First-principles data

HSE06 hybrid DFT run on PbSb₂Te₄, isolated sheet finished: ionization energy = 5.33 eV
DFT (PBEsol) run on ZnSiO₃ [Cm], +1% biaxial strain in the (001) plane finished: lattice constant a = 12.05 Å, lattice constant b = 2.840 Å, lattice constant c = 6.166 Å, density = 4.657 g/cm³, mean distance to the nearest neighbour = 1.747 Å, shortest distance from Zn to its first shell of neighbours = 1.831 Å; vs experiment: unstrained ZnSiO3 (amorphous): density 3.86 g/cm³ (glass)
PBE+D3(BJ) run on NbPt3S6Se2 [P2/m], -2% biaxial strain in the (100) plane finished: mean in-plane stress, positive in tension = -2.525 GPa
LDA (VWN) run on zirconium chloride (ZrCl₃) [P6₃/mcm], +1.6% biaxial strain in the (0001) plane (remark: doubtful: the k-points may have missed a band edge, or a crossing of bands) finished: density of states within about 0.2 eV of the Fermi level = 0.359 states/eV per atom